DFT results

## In2Ga2As3Sb (space group R3m), Fe substituting for Ga (site 2 of 2), 1 in 8
r2SCAN meta-GGA results
remark: doubtful: the moment doesn't fit the electron count, so bands are partly filled on this k-mesh
total magnetic moment per cell: 4.18 μB
largest local magnetic moment (spin contribution): 3.401 μB